First-principles data

| Formula | Space group | Method | Result |
|---|---|---|---|
| Zr$_{4}$AsN$_{3}$ | P6$_{3}$/mmc | r²SCAN | number of 4d electrons per zirconium atom in filled states 2.6; occupied Zr 4d band center relative to the Fermi level -3.66 eV; number of 4s electrons per arsenic atom in filled states 1.5; occupied As 4s band center relative to the Fermi level -11.42 eV; number of 4p electrons per arsenic atom in filled states 3.7; occupied As 4p band center relative to the Fermi level -3.36 eV |
| Ti$_{7}$Sr$_{2}$O$_{16}$ | R$\bar{3}$ | r²SCAN | number of 3d electrons per titanium atom in filled states 1.9; occupied Ti 3d band center relative to the valence band maximum -3.06 eV; number of 2p electrons per oxygen atom in filled states 4.9; occupied O 2p band center relative to the valence band maximum -2.31 eV |
| Pd$_{9}$ZrMg$_{2}$ | P4/mmm | r²SCAN | number of 4d electrons per zirconium atom in filled states 2.8; occupied Zr 4d band center relative to the Fermi level -3.05 eV; number of 4d electrons per palladium atom in filled states 9.4; occupied Pd 4d band center relative to the Fermi level -2.65 eV |
| Rh$_{3}$MnMg$_{3}$ | R$\bar{3}$m | r²SCAN | number of 3d electrons per manganese atom in filled states 5.4; occupied Mn 3d band center relative to the Fermi level -2.97 eV; number of 4d electrons per rhodium atom in filled states 8.9; occupied Rh 4d band center relative to the Fermi level -1.99 eV |
| Ru$_{4}$MnVSi$_{2}$ | R$\bar{3}$m | r²SCAN | number of 3p electrons per silicon atom in filled states 2.8; occupied Si 3p band center relative to the Fermi level -5.08 eV |
| Hg$_{2}$AgPO$_{4}$ | Pbam | r²SCAN | number of 4d electrons per silver atom in filled states 9.9; occupied Ag 4d band center relative to the valence band maximum -2.76 eV; number of 5d electrons per mercury atom in filled states 9.9; occupied Hg 5d band center relative to the valence band maximum -5.83 eV; number of 3p electrons per phosphorus atom in filled states 1.0; occupied P 3p band center relative to the valence band maximum -5.48 eV |
| SnNi$_{2}$Er$_{2}$ | P4/mbm | r²SCAN | number of 5p electrons per tin atom in filled states 3.0; occupied Sn 5p band center relative to the Fermi level -2.89 eV |
| Cu$_{2}$ZrP$_{2}$ | P$\bar{3}$m1 | r²SCAN | number of 4d electrons per zirconium atom in filled states 3.1; occupied Zr 4d band center relative to the Fermi level -3.64 eV; number of 3d electrons per copper atom in filled states 9.7; occupied Cu 3d band center relative to the Fermi level -3.88 eV; number of 3p electrons per phosphorus atom in filled states 4.1; occupied P 3p band center relative to the Fermi level -4.45 eV |
| Co$_{2}$LaSi | P6$_{3}$/mmc | r²SCAN | number of 3p electrons per silicon atom in filled states 3.2; occupied Si 3p band center relative to the Fermi level -3.58 eV |
| AgInTeS | Cc | r2SCAN+rVV10 | number of 4d electrons per silver atom in filled states 9.9; occupied Ag 4d band center relative to the valence band maximum -3.47 eV; number of 5s electrons per indium atom in filled states 1.0; occupied In 5s band center relative to the valence band maximum -6.38 eV; number of 5p electrons per indium atom in filled states 1.6; number of 5s electrons per tellurium atom in filled states 1.7 |
| Sc2CoGaC | P4/mmm | r²SCAN | number of 4p electrons per gallium atom in filled states 2.6; occupied Ga 4p band center relative to the Fermi level -2.21 eV; number of 2p electrons per carbon atom in filled states 3.5; occupied C 2p band center relative to the Fermi level -3.63 eV |
| AmTh$_{2}$O$_{6}$ | P$\bar{3}$m1 | r²SCAN | number of 6d electrons per thorium atom in filled states 1.3; occupied Th 6d band center relative to the valence band maximum -3.80 eV; number of 5f electrons per thorium atom in filled states 0.6; occupied Th 5f band center relative to the valence band maximum -2.49 eV; number of 6d electrons per americium atom in filled states 1.3; occupied Am 6d band center relative to the valence band maximum -3.61 eV |
| Tl2HgNpI6 | R3 | r2SCAN+U | number of 6s electrons per thallium atom in filled states 2.0; occupied Tl 6s band center relative to the valence band maximum -4.06 eV; number of 6p electrons per thallium atom in filled states 0.9; number of 5d electrons per mercury atom in filled states 10; occupied Hg 5d band center relative to the valence band maximum -4.29 eV; number of 6d electrons per neptunium atom in filled states 2.3 |
| C$_{12}$H$_{10}$ClIN$_{2}$ | P$\bar{1}$ | r2SCAN+rVV10 | number of 5p electrons per iodine atom in filled states 5.7; occupied I 5p band center relative to the valence band maximum -0.15 eV; number of 3p electrons per chlorine atom in filled states 5.0; occupied Cl 3p band center relative to the valence band maximum -3.70 eV |
| PtAuIn4 | P4/mmm | r²SCAN | number of 5p electrons per indium atom in filled states 2.0; occupied In 5p band center relative to the Fermi level -3.58 eV |
| MoNb$_{2}$Ta$_{4}$ | P$\bar{1}$ | r²SCAN | number of 5d electrons per tantalum atom in filled states 4.0; occupied Ta 5d band center relative to the Fermi level -1.81 eV; number of 4d electrons per niobium atom in filled states 4.3; occupied Nb 4d band center relative to the Fermi level -1.75 eV; number of 4d electrons per molybdenum atom in filled states 5.3; occupied Mo 4d band center relative to the Fermi level -1.99 eV |